Calculated properties

We ran hybrid DFT (HSE06) on a defect pair of Zr replacing Si and a Si-site vacancy in alpha-quartz silica (charge -1, spin 1/2, about C1 symmetry, nucleus: Zr with 6 O at 1.96 to 2.42 Å, part of the defect, 2.42 Å from the atom with the most spin) (remark: the isotropic part lacks core polarization) and found that its ⁹¹Zr dipolar hyperfine term T (A∥ = a_iso + 2T) is 0.31 MHz.